Calculated properties

Q: What does DFT-r2SCAN give for SrPtTeO₆ [P312, #149]?
A: The high-frequency dielectric constant ε_∞ is 4.06, the ionic part of the relative permittivity is 4.62, the index of refraction is 2.01, the n_max − n_min is 0.393, the below-bandgap Fresnel reflectance is 0.113 and the electronic polarizability is 15.4 Å³ per formula unit.